First-principles data

We ran r2SCAN on HfNiGa (space group P-62m) and found that its ρ_calc is 11.20 g/cm³, its E_hull (compound itself excluded from the hull) is -64 meV per atom, its cohesion energy is 5.29 eV per atom and its Fermi-level density of states is 0.25 per eV per atom.